DFT results

Crystal	Case	Functional	Remark	Result
gas-phase dissociative ionization e⁻ + GeCl2(NEt2) → GeCl2⁺ + NEt2 + 2 e⁻	-	ωB97M-V//ωB97X-D3(BJ)	not checked against measurements	thermochemical reaction threshold ΔE(0 K) 11.26 eV
the gas-phase dissociation SiH(SH)⁻ → SiH⁻ + SH	-	ωB97M-V//ωB97X-D3(BJ)	not checked against measurements	energy change on dissociation at 0 K 3.44 eV
loss of one F atom from adsorbed SiFN(CH₃)₂ to the surface, forming SiN(CH₃)₂* and F*, on Si-terminated Mo₃Si(110)	-	harmonic transition-state theory on RPBE//rev-vdW-DF2	-	log10 of the forward rate coefficient in s⁻¹ at 200 °C 4.1; log10 of the forward rate coefficient in s⁻¹ at 300 °C 5.6; log10 of the forward rate coefficient in s⁻¹ at 400 °C 6.7; log10 kb (s⁻¹ per site, unit coverages) at 300 °C 7.9
gas-phase ion-pair formation e⁻ + GeMe3(CH2tBu) → GeMe3⁻ + CH2tBu⁺ (rearranged) + e⁻	-	B2GP-PLYP-D3(BJ)//ωB97X-D3(BJ)	not checked against measurements	thermochemical reaction threshold ΔE(0 K) 8.60 eV
4H-SiC(0001), with one OH on each top Si atom	ordered monolayer of the silanetriol C12H28O3Si (O-H* + R-Si(OH)3 → O-Si(OH)2R* + H2O, R = dodecyl), 4.88 molecules per nm², 2 per cell	BEEF-vdW on rev-vdW-DF2 geometries	this kind of calculation missed its lab check; on the hexagonally stacked one of this polytype's two terraces; such changes were mostly too negative; the silanes aren't cross-linked	coating-induced vacuum level shift without band bending -0.03 eV
gas-phase reaction SiCl(CH3)3 + Si(OH)2(OSiH3)2 → Si(CH3)3(OSi(OH)(OSiH3)2) + HCl	second reactant: a molecular model of a geminal silanol; surface modeled: silica	transition-state theory with Eckart tunneling on ωB97M-V//ωB97X-D3(BJ)	not checked against measurements	log10 of the reaction efficiency k/k_coll at 100 °C in the high-pressure limit -21.1; log10 of the reaction efficiency k/k_coll at 200 °C in the high-pressure limit -18.2; log10 of the reaction efficiency k/k_coll at 300 °C in the high-pressure limit -16.4; log10 of the reaction efficiency k/k_coll at 400 °C in the high-pressure limit -15.1
Ir(111)-(2×2) with 0.25 ML of O in fcc sites	C atom (bonded to 3 H and C; 2.7 Å above the adsorbate-free surface's top heavy atom) of intact adsorbed Ru(EtCp)2, at a coverage of 0.98/nm²	r2SCAN ΔSCF on r2SCAN+rVV10 geometries	not checked against measurements; partly dissociated, with a bond stretched by over 18%; the hole is probably overscreened in this small cell	core-level C 1s binding-energy shift (relative to C bonded to 3 H and C in gaseous Ru(EtCp)2, after adding the adsorbate-free surface's work function) 0.00 eV; final-state (screening) part of the C 1s shift (relative to C bonded to 3 H and C in gaseous Ru(EtCp)2, after adding the adsorbate-free surface's work function) -1.43 eV
surface reaction CH₃CH₂OH(ads) + F(ads) → CH₃CH₂O(ads) + HF(ads) on W(110)	-	RPBE//rev-vdW-DF2	a lower minimum lies just before the saddle	activation energy relative to the separately adsorbed reactants 0.44 eV
H2S adsorbed on fluorinated bixbyite Y2O3(111), with 3.1 bridging F per nm²	coverage 0.52 per nm², intact	r2SCAN+rVV10	at best metastable, as a reacted form is lower in r2SCAN+rVV10	adsorbate charge state from Bader charge analysis (net charge, electron gain negative) 0.00 e; VL shift upon adsorption 0.07 eV
single H atom inserted into amorphous Ru₅₀Ta₅₀	single supercell, lowest-energy position, d(Ta) = 1.95, 1.97, 1.98, 2.08 Å	r2SCAN	a learned potential made the glass	Bader effective charge of H -0.68 e; rough estimate of the partial volume of hydrogen 1.9 Å3; maximum host-atom displacement (Ta atom) 0.09 Å
gaseous Ni(dmap)	name: (1-dimethylamino-2-propoxo)nickel	ωB97M-V//ωB97X-D3(BJ)	-	cation energy change on optimisation from the neutral molecule's geometry -0.22 eV
clean NiSi(010) (Pnma setting, b the shortest axis)	surface Si atom (bonded to 4 Ni and Si, and to C of the adsorbate; 0.2 Å above the adsorbate-free surface's top heavy atom) beside reacted AlMeCl2 (split into AlCl2 (on Ni and Si) and CH3 (on Si)), at a coverage of 0.89/nm²	r2SCAN+rVV10	the thin slab distorts; the surface is metastable, as it has a lower form; other products may be lower	d_min(Si–Ni) 2.28 Å; longest Si–Ni bond length 2.48 Å; r(Si-Si) 2.54 Å; interatomic distance of the Si-C bond (substrate to adsorbate) 1.89 Å